Within rev-vdW-DF2, the reaction cyclo[C(O)CHCHCHCHCH]* → cyclo[CCHCHCHCHCH]* + O* on Rh(100) (remark: this method missed its lab check) is found to have an activation energy (E_a) relative to the adsorbed reactant state of 1.56 eV. The band of the antisymmetric Hf-F stretch of F bonded to two Hf (one mode per cell) on a-HfO₂ (6.7 F/nm²) (cell area 1.2 nm²) was studied in rev-vdW-DF2 (remark: one small patch, and a learned potential made the glass), where its ⟨d⟩ of the stretching bonds equals 2.132 Å. Within r2SCAN+rVV10 with HSE06 band edges, interstitial N in MgZnSe2 (space group P-4m2) (an ordered alloy) (remark: a lower state may be missing; such peaks were too low in GaN) is found to have a photoluminescence peak energy for radiative recombination of a valence-band hole with the defect in charge state -1 of 0.91 eV. CH₂C* → CH₂* + C* on Al-terminated Ni₂Al₃(10-11) was studied in r2SCAN+rVV10//rev-vdW-DF2 (remark: not checked against measurements), where its energy change of the surface reaction, each species adsorbed on its own equals -0.45 eV. the pre-reactive complex for gas-phase ligand exchange between InF₃ and GeH₄ to form InHF₂ and GeH₃F (in the singlet electronic state) was studied in PBE0-D3(BJ)//ωB97X-D3(BJ) (remark: not checked against measurements), where its ΔH_298 with respect to the isolated reactants equals -32.4 kJ/mol. Within HSE, vanadium (V, which isn't a vacancy) on C's site in C (space group Fd-3m) (charge 0, spin 1/2, about D2d symmetry, nucleus: V with 12 C at 1.81 to 2.58 Å, part of the defect and with the most spin) is found to have a Voronoi spin population of the atom of 0.914 electrons, a net s-electron spin within the atom's projector augmented-wave sphere of 0.010 electrons, a local p-channel spin population (PAW-sphere projection) of -0.003 electrons and a d-orbital spin population in the atom's PAW sphere of 0.933 electrons. Within r2SCAN molecular dynamics, one impact of a neutral 25 eV F atom on F-bearing amorphous SiO₂, rearranged (projectile launched perpendicular to the surface, aimed to miss fluorine 1.4 Å deep by 0.56 Å and silicon 2.3 Å deep by 0.92 Å, 0 K substrate, depths taken from the highest host atom, negative above it) (remark: one trajectory, not a mean; a learned potential made the glass) is found to have a distance of the incident particle from the nearest target atom 0.6 fs into the simulation of 2.85 Å, a distance of the incident particle from the nearest target atom 4.5 fs into the simulation of 2.23 Å, a distance of the incident particle from the nearest target atom 8.5 fs into the simulation of 1.63 Å, a distance of the incident particle from the nearest target atom 13.8 fs into the simulation of 1.20 Å, a distance of the incident particle from the nearest target atom 21.3 fs into the simulation of 1.60 Å and a distance of the incident particle from the nearest target atom 29.9 fs into the simulation of 1.58 Å. a free-standing (001) film of 6 cation layers cut from brookite (Pbca) TiO2 (indexed on a 9.2 × 5.4 × 5.1 Å cell, with 1 × (O replaced by 2 Cl) on each face per 50 Å² cell) was studied in r2SCAN on r2SCAN+rVV10 geometries (remark: not checked against measurements; these methods wrongly put other TiO2 phases below rutile), where its excess energy over bulk rutile (P42/mnm) and free HCl and H₂O at 0 K equals 125.4 meV per cation and its ΔE_bulk of the parent crystal vs. rutile (P42/mnm) equals -28.7 meV per cation. Within LAK on r2SCAN geometries, an In atom (bonded to 6 O; 3.35 Å from the defect) at an O vacancy (charge 0; the missing O was bonded to 1 In and 2 Ga; nearest metals Ga at 1.5 Å, In at 1.5 Å, Ga at 2.5 Å, Ga at 3.3 Å and In at 3.4 Å) in indium gallium oxide (amorphous, 1 In per 2 Ga) (remark: such values missed their lab check, which had only other elements; a learned potential made the glass) is found to have a ¹¹⁵In NMR quadrupolar coupling parameter C_Q of 218 MHz. Within harmonic transition-state theory on r2SCAN+rVV10//rev-vdW-DF2, the dissociation of adsorbed MoOF₄ into adsorbed MoF₄ and O on O-precovered Mo(110) (10.7 O atoms per nm²) (surface cell area 1.12 nm²) (remark: the same calculation in rev-vdW-DF2 missed its lab check on clean surfaces' barriers; the layer has a lower arrangement that the search missed; the layer rearranges into a higher form than its reference, and a lower one may exist; may be too fast, as any rise to the separated fragments isn't counted) is found to have a log10 of the reactive sticking probability at 300 °C, assuming no blocking by the layer of 0.0. Within LAK on r2SCAN geometries, an In atom (bonded to 5 O; 3.23 Å from the defect) at an O vacancy holding one H (charge +1; as H on metal; the missing O was bonded to 4 In; nearest metals In at 2.0 Å, In at 2.3 Å, In at 2.5 Å, In at 2.9 Å and Zn at 3.4 Å) in amorphous In-Zn oxide (In:Zn = 5:1) (remark: such values missed their lab check, which had only other elements; a learned potential made the glass) is found to have a ¹¹⁵In NMR quadrupolar coupling parameter C_Q of 174 MHz. Within HSE06-D3(BJ)//r2SCAN+rVV10, the reaction Hf(NH3)* + 4 F* → Hf vacancy + HfF4(NH3)(g) at a top Hf atom (originally bonded to 6 F) on amorphous-state HfOF₂ (1.39 nm² surface cell) (remark: not checked against measurements; a state may be metastable; one site of one small amorphous model) is found to have a desorption energy of the etching product of 2.84 eV. Within DLPNO-CCSD(T)/CBS//B3LYP-D4 plus ωB97M-V/SMD solvation with no outer waters, the binding of C₈H₄O₄²⁻ to [Al(H₂O)₆]³⁺ in water to give [Al(C₈H₄O₄)(H₂O)₄]⁺ and 2 H₂O (ligand, in any protonation state: phthalate) (remark: the same calculation in ωB97M-V/SMD missed its lab check; the method's mean absolute error on like measurements is 9.5 log units) is found to have a base-10 logarithm of the binding constant K at 25 °C of 22.1. Within r²SCAN, the P_{In}-Be_{In} associate in zinc-blende InP (charge -1, Cs symmetry, local vibrational mode: the 13th highest of 13 found about its light atoms, mainly a stretch of P-P, in a phonon gap) (remark: further local modes may be missing; the cell may be too small) is found to have a mode kinetic energy fraction on the defect P of 0.30, a fractional contribution to the mode kinetic energy from a P neighbour 2.24 Å away from the Be of the defect of 0.17, a fractional contribution to the mode kinetic energy from one P neighbor 2.90 Å from the defect's P of 0.14, a fractional contribution to the mode's kinetic energy from one P neighbor 2.32 Å from the defect P (top contributor of 2 such neighbors) of 0.03, a fraction of the mode's kinetic energy on a P atom 2.32 Å from the defect P (smaller fraction of 2 such atoms) of 0.03 and a vibration angle of the defect's P atom from a ⟨111⟩ direction of 20 degrees. A Cl atom (bonded to Si) of intact adsorbed SiH2Cl2 on adsorbate-free β-Si₃N₄(10-10) (θ = 0.76 nm⁻²) was studied in r2SCAN on r2SCAN+rVV10 geometries (remark: at best metastable, as a reacted form is lower), where its Cl Bader charge (ground state) equals -0.74 e, its Bader charge of Cl with the core hole (hole charge included) equals 0.04 e and its gain in QTAIM electron population of the adsorbate due to the core hole (exaggerates the charge transfer) equals 0.19. Within r²SCAN, a Ga atom (bonded to 5 O; 3.53 Å from the defect) at an O vacancy holding two H (charge +2; as one H on metal and a hydroxyl; the missing O was bonded to 3 Ga; nearest metals Ga at 1.8 Å, Ga at 2.0 Å, Ga at 2.2 Å, Ga at 3.1 Å and Zn at 3.6 Å) in gallium zinc oxide (amorphous, 5 Ga per 1 Zn) (remark: such values missed their lab check; a learned potential made the glass) is found to have a ⁷¹Ga quadrupole coupling C_Q (eQV_zz/h) of 11.6 MHz and a quadrupolar asymmetry parameter η_Q of 0.83. gaseous Sn(NH2)2 (name: diamidotin) was studied in binary-encounter-Bethe (BEB) theory on G0W0 levels//ωB97X-D3(BJ) (remark: this method missed its lab check), where its maximum total ionisation cross section by electron impact equals 10.4 Å². Within r2SCAN molecular dynamics, one impact of a neutral 15 eV Ar atom on F-bearing amorphous Al₂O₃, rearranged (normal incidence, impact parameters 1.32 Å to F (0.7 Å above the surface) and 1.45 Å to Al (0.5 Å below), slab at 0 K, depth measured from the topmost host atom, positive inward) (remark: one trajectory, not a mean; a learned potential made the glass) is found to have an instantaneous projectile kinetic energy (t = 1.3 fs) of 15.02 eV, an instantaneous projectile kinetic energy (t = 8.9 fs) of 14.90 eV, an instantaneous projectile kinetic energy (t = 16.7 fs) of 13.94 eV, an instantaneous projectile kinetic energy (t = 24.9 fs) of 10.89 eV, an instantaneous projectile kinetic energy (t = 34.3 fs) of 9.04 eV and an instantaneous projectile kinetic energy (t = 44.7 fs) of 5.91 eV. Cd on Ga's site next to Mn on Ga's site in wurtzite GaN (space group P63mc) (charge -1, spin 2, about Cs symmetry, nucleus: Ga with 4 N at 1.91 to 1.95 Å, 3.21 Å from the atom with the most spin, mean of 2 alike) was studied in r2SCAN on HSE06 geometries, where its ⁶⁹Ga quadrupole coupling constant equals -11.2 MHz and its Voronoi spin population of the atom equals 0.008 electrons. An O atom (bonded to 3 In and 1 Ga; 3.95 Å from the defect) at interstitial H (charge +1; as a hydroxyl; nearest metals In at 2.5 Å, In at 2.6 Å, Zn at 2.6 Å, In at 2.7 Å and Zn at 2.7 Å) in amorphous In-Ga-Zn-O (In:Ga:Zn = 5:1:3) was studied in LAK on r2SCAN geometries (remark: such values missed their lab check; a learned potential made the glass), where its ¹⁷O quadrupole coupling constant (C_Q) equals 1.09 MHz. Within RPBE, a single Al adatom on W(110) under 1.5% of biaxial tension (remark: not checked against measurements) is found to have a lowest hopping diffusion barrier of 0.537 eV. Within LDA, rock salt-type AlN:Zn,Sn (25% Zn, 25% Sn, relative to all cations) (σ = 0, single SQS configuration, Al₂₄Zn₁₂Sn₁₂N₄₈) (remark: the same calculation in HSE06 missed its lab check) is found to have a theoretical band gap E_g (counting any defect levels) of 1.5 eV. Within r2SCAN+rVV10, a loss peak (mostly the Si-H stretch of SiH bonded to three Si; the higher in wavenumber of 2 such) in the infrared difference spectrum (after less before, reacting groups only, field normal to the surface, 20 cm-1 line width) of the step SiH2Cl* → SiH* + HCl(g) (at two bonded surface atoms (Si-SiH2Cl and Si-H)) on Si(110) with adsorbed H covering the rest of the surface (cell area 1.3 nm²) (remark: not checked against measurements; the product may have lower forms) is found to have a loss of infrared intensity per cell, expressed as that of a single line of equal height of 8.6 km/mol. Within rev-vdW-DF2//r2SCAN+rVV10, CoCp(CO)2 adsorbed on fluorinated bixbyite Y2O3(111), with 3.1 bridging F per nm² (not dissociated, surface concentration 0.52E14 cm-2) (remark: not checked against measurements) is found to have an adsorption energy E_ads (negative = exothermic) of -0.94 eV.